{"compound": "polar orthorhombic (Pca21) Hf0.5Zr0.5O2 with Al on 12.5% of the cation sites and Ta on 12.5% of the cation sites", "system": "at zero stress, single quasirandom Hf12Zr12Al4Ta4O64 supercell without domain walls, tensor axes: 1 long axis, 3 along P (P = 0 in fluorite)", "method": "r2SCAN+rVV10", "remark": "functionals disagree widely", "frozen-ion piezoelectric stress coefficient e33 [C/m2]": 0.53, "internal-relaxation part of the piezoelectric stress coefficient e33 [C/m2]": -2.61}
{"compound": "clean (100) surface of silicon with p(2×2) ordering of buckled dimers", "system": "C atom (bonded to 3 C and N) of intact adsorbed tBuNH2, areal coverage of 0.85 per square nanometer", "method": "PBEsol ΔSCF on r2SCAN+rVV10 geometries", "E_B(C 1s) (adsorbate-free surface E_vac = 0, calibrated to one experimental line) [eV]": 292.02}
{"compound": "1/4 ML O on Cu(100)", "method": "r2SCAN+rVV10", "remark": "the added element's arrangement is assumed", "work function Φ [eV]": 5.12}
{"compound": "a-InGaZnO (In:Ga:Zn = 3:1:1)", "system": "O atom (bonded to 2 In and 1 Ga at 1.87 to 2.16 Å), defect-free quenched configuration #4", "method": "r2SCAN with semicore states", "remark": "such values missed their lab check; a learned potential made the glass; the sign means little, as η is near 1", "C_Q(¹⁷O) [MHz]": 3.55}
{"compound": "W-substituted hexagonal MoSi2(10-11) (one Mo site, 4.6 Å below the Si-terminated surface)", "method": "rev-vdW-DF2", "W z-coordinate relative to the top atoms of the clean slab (positive towards vacuum) [Å]": -4.56, "W offset from the lattice site [Å]": 0.00, "minimum W–Si interatomic distance [Å]": 2.55, "partial charge on W from Bader analysis [e]": 0.12, "largest host-lattice atomic displacement u_max [Å]": 0.01}
{"compound": "sinoite (disilicon dinitride oxide)", "system": "V_{O}-V_{O}, charge -1, spin 1/2, about Cs symmetry, nucleus: O with 2 Si at 1.63 Å, 3.62 Å from the atom with the most spin", "method": "r2SCAN on HSE06 geometries", "remark": "in a test radical the isotropic part was over 25% off the all-electron value", "a_iso(¹⁷O) [MHz]": -2.34, "A_dip(¹⁷O) (A∥ = A_iso + 2A_dip) [MHz]": -0.54}
{"compound": "monolayer SnS in the SnS-type structure", "system": "under -2% biaxial strain, relaxed from a polar initial structure", "method": "DFT (r2SCAN)", "remark": "not checked against measurements", "absolute VBM position (referenced to the vacuum above) [eV]": -4.901, "CBM energy referenced to the top-surface vacuum level [eV]": -3.128}
{"compound": "amorphous InGaZnO4 of low density (5.53 g/cm³)", "system": "O atom (neighbours Ga at 1.81 Å (which has 4 O), Ga at 1.90 Å (4 O), In at 2.14 Å (6 O)), defect-free, quenched sample 1, 1 eV broadening, energy scale calibrated to ZnO's measured peak", "method": "r2SCAN with half a core hole", "remark": "such values missed their lab check; a learned potential made the glass", "rising-edge energy at 0.25 Mb in the O K-edge absorption spectrum [eV]": 532.26, "centroid energy of the O K-edge absorption spectrum between 528 and 548 eV [eV]": 539.16, "energy of the 1st of 4 peaks in the oxygen K-edge X-ray absorption spectrum [eV]": 534.9, "position of the 2nd of 4 oxygen K-edge absorption peaks [eV]": 538.2, "position of the 3rd of 4 oxygen K-edge X-ray absorption peaks [eV]": 540.6, "energy of the 4th of 4 peaks in the oxygen K-edge X-ray absorption spectrum [eV]": 546.2}
{"compound": "gaseous 2-dimethylaminoethanol (Hdmae)", "system": "C atom (bonded to 2 H, O and C), molecule in vacuo", "method": "r2SCAN ΔSCF on r2SCAN+rVV10 geometries", "C 1s binding energy (referenced to the vacuum level, calibrated to one measured line) [eV]": 291.95, "carbon 1s core-electron binding energy shift (ΔCEBE) from C bonded to 4 H in gaseous CH4 [eV]": 1.11, "initial-state C 1s chemical shift referenced to C bonded to 4 H atoms in the free CH4 molecule [eV]": 1.71, "core-hole screening part of the C 1s CLS relative to C coordinated to 4 H in an isolated CH4 molecule [eV]": -0.60}
{"compound": "gaseous InMe2I", "system": "name: iododimethylindium", "method": "PBE0-D3(BJ)//ωB97X-D3(BJ)", "remark": "not checked against measurements; probably a little low, as the bonds to iodine come out too short", "VDE (anion) [eV]": 1.79}
{"compound": "Mo(CH3C(CH2)(CH3)N)((CH3)3CN)(N(CH3)2)2 adsorbed on Mo/N-terminated β-Mo2N(001)", "method": "rev-vdW-DF2", "shortest bond from adsorbate Mo to surface Mo [Å]": 2.78, "shortest C-Mo distance (adsorbate C, surface Mo) [Å]": 2.25, "shortest N-Mo distance (adsorbate N, surface Mo) [Å]": 2.03, "longest C–C bond in the adsorbed species [Å]": 1.57, "longest Mo–N bond in the adsorbed species [Å]": 2.28, "longest C–N bond in the adsorbed species [Å]": 1.49}
{"compound": "bare Ru(0001)", "system": "reaction Hf(NEtMe)4 → Hf(NEtMe)3* + NEtMe* (Hf(NEtMe)4 = tetrakis(ethylmethylamido)hafnium) at a full inhibitor layer of butanal (bound by butanal → C4H7O* + ½ H2; 3.8 per nm²), 1.57 nm² cell", "method": "optB88-vdW//r2SCAN+rVV10", "remark": "not checked against measurements; from a constrained structure, not a true saddle; the inhibitors move aside, over an unknown barrier", "TS energy relative to separated reactants [eV]": 1.62, "E_a from the adsorbed state [eV]": 2.66, "shift of the transition-state energy by the inhibitor, inhibited less uninhibited surface, each at its best site [eV]": 3.93}
{"compound": "bare W(110) surface versus an amorphous Si3N4 surface with 4.3 NH2 per nm² and 4.3 NH per nm²", "system": "initial uptake of SiH2I2 after the inhibitor aniline (100 Pa; a full layer wherever it stays), p_precursor = 10 Pa", "method": "transition-state theory on optB88-vdW//r2SCAN+rVV10 (no better than guessing on published processes)", "remark": "r2SCAN+rVV10 missed its lab check on sticking probabilities; first steps on ideal surfaces, not a film's selectivity; one patch of a glass that a learned potential made; the slab has a lower form; this approach missed its lab check on selectivity; uptake on W(110) may be too high", "lg of the substrate-to-substrate uptake rate ratio, W(110) divided by Si3N4, T = 250 °C": 1.0, "lg of the substrate-to-substrate uptake rate ratio, W(110) divided by Si3N4, T = 400 °C": 2.1, "lg of the substrate-to-substrate uptake rate ratio, W(110) divided by Si3N4, T = 550 °C": 2.7}
{"compound": "rhombohedral BTO", "system": "B_{O}", "method": "hybrid DFT (HSE06)", "remark": "an unsure finite-size correction; the host's gap is unsure", "(5+/4+) level relative to the valence band maximum [eV]": 3.14, "(5+/4+) level's depth below the conduction band minimum [eV]": 1.15}
{"compound": "the gas-phase oxidative addition Ru(dmbd)(CO)2 + CH4 → RuH(dmbd)(CH3)(CO)2", "system": "dmbd: 2,3-dimethylbutadiene", "method": "PW6B95-D3(BJ)//ωB97X-D3(BJ)", "remark": "the same calculation in ωB97M-V missed its lab check on activation energies", "H(TS) − ΣH(isolated starting reactants) at 298 K for step 2 of 2 on the singlet path [kJ/mol]": 69.9}
{"compound": "MnP-type NiSi(010) with one adsorbed Ni atom per cell", "system": "114 Å² surface cell", "method": "r2SCAN + Boltzmann transport", "remark": "this method missed its lab check on pure metals", "degree of diffuse electron scattering, 1 - p (0 when purely specular)": 0.598, "⟨Δρ·d⟩ per surface, average over current directions, thick film [μΩ cm nm]": 12.97, "Δρ·d per surface, thick-film limit, I ∥ [100] [μΩ cm nm]": 10.66, "Δρ·d per surface, thick-film limit, I ∥ [001] [μΩ cm nm]": 15.28, "σ_diff per defect [Å²]": 23.4, "increase in ρt over the clean surface, normalized to 1 defect per nm² [μΩ cm nm]": 5.06}